Compound; Case; Method; Hole mass (harmonic mean over directions) [m_e]; Energy relative to the unstrained cell [meV/atom]; Uniaxial stress, positive in tension [GPa]
fergusonite LuNbO4; uniaxial strain ∥ [010]: +2%; r2SCAN meta-GGA; 1.814; 2.988; 3.969